Simulation summary

r²SCAN+rVV10 gives Al2HfSe5 (aluminum hafnium selenide) (P21/m, #11) a mass per unit volume of 5.42 g/cm3, an energy relative to the most stable decomposition products of 19 meV per atom and a cohesion energy of 4.64 eV atom⁻¹.
r²SCAN+rVV10 predicts that RbBi2VO6 (rubidium bismuth vanadium oxide) (Cc, #9) has a mass per unit volume of 6.38 g/cm3, an energy relative to the most stable decomposition products of 29 meV per atom and a cohesion energy of 4.76 eV atom⁻¹.
r²SCAN+rVV10 gives Cs2TlCoICl5 (I4/mmm) a mass per unit volume of 4.47 g/cm3 and a cohesion energy of 3.16 eV atom⁻¹.
DFT-r2SCAN gives U3N5 (R-3m) a mass per unit volume of 12.42 g/cm3, an energy relative to the most stable decomposition products of 56 meV per atom, a cohesion energy of 6.65 eV atom⁻¹ and an electronic density of states at the Fermi level N(EF) of 0.57 per eV per atom.
DFT-r2SCAN gives MgHf2Ta2C2 (Cm) a mass per unit volume of 11.35 g/cm3, an energy relative to the most stable decomposition products of 49 meV per atom, a cohesion energy of 7.11 eV atom⁻¹ and an electronic density of states at the Fermi level N(EF) of 0.42 per eV per atom.
DFT-PBEsol gives NbNiC (P4/nmm) a mass per unit volume of 8.12 g/cm3, an energy relative to the most stable decomposition products of 47 meV per atom and an electronic density of states at the Fermi level N(EF) of 0.67 per eV per atom.
r²SCAN+U+rVV10 predicts that Mg2MnSnO6 (magnesium manganese tin oxide) (R-3, #148) has a mass per unit volume of 5.08 g/cm3 and an energy relative to the most stable decomposition products of 38 meV per atom.
r²SCAN+rVV10 predicts that boron monoxide (Pnnm, #58) has a mass per unit volume of 2.23 g/cm3, an energy relative to the most stable decomposition products of 230 meV per atom and a cohesion energy of 6.53 eV atom⁻¹.
DFT-r2SCAN predicts that Co2MnO5(OH) (Pnma, #62) has a mass per unit volume of 5.52 g/cm3, an energy relative to the most stable decomposition products of 26 meV per atom and a cohesion energy of 4.62 eV atom⁻¹.
DFT-r2SCAN gives Eu3Cu2Se4 (europium copper selenide) (P-3m1, #164) a mass per unit volume of 6.83 g/cm3, an energy relative to the most stable decomposition products of 106 meV per atom, a cohesion energy of 4.25 eV atom⁻¹ and an electronic density of states at the Fermi level N(EF) of 0.07 per eV per atom.
r²SCAN+U+rVV10 predicts that BiCo2GaO5 (Pca21) has a mass per unit volume of 6.22 g/cm3 and an energy relative to the most stable decomposition products of 89 meV per atom.
DFT-r2SCAN gives Ba3HfSe5 (barium hafnium selenide) (P4/mbm, #127) a mass per unit volume of 5.56 g/cm3, an energy relative to the most stable decomposition products of 67 meV per atom and a cohesion energy of 4.87 eV atom⁻¹.